| Crystal | Symmetry | System | Method | Remark | Result |
|---|---|---|---|---|---|
| BeZnS2 | P3m1 | Cl substituting for S (next to 3 Be and 1 Zn), under -3% of biaxial strain in the (0001) plane, 1 in 18 | DFT (PBE) | - | substitution energy 2.4 eV |
| YAg<sub>2</sub> | I4/mmm | - | PW91 | - | density of states N(E) averaged over approximately E<sub>F</sub> ± 0.2 eV 0.397 states/eV per atom; Fermi-surface average of v<sub>F</sub> 5.845 10⁵ m/s |
| Ge<sub>3</sub>N<sub>4</sub> | I-43d | substitutional Se impurity at the N site, substituted fraction x = 1/16 | DFT (PBEsol) | - | calculated largest energy gap near the Fermi level 0.779 eV; calculated energy gap between occupied and unoccupied states 0.000 eV |
| SbGaSe<sub>2</sub>Te | R3m | atomically thin sheet, number of layers: 3 | PBE+D4 | doubtful | work function Φ 4.2 eV |